Calculated properties

AuCuSn$_{2}$ (P-3m1, no. 164), (10-10) facet, d$_{slab}$ = 11.0 Å; r2SCAN; work function φ: 4.45 eV
ScAu$_{2}$AgGa$_{2}$ (P-3m1, no. 164), (11-20) facet, d$_{slab}$ = 8.9 Å; PBEsol; work function φ: 4.46 eV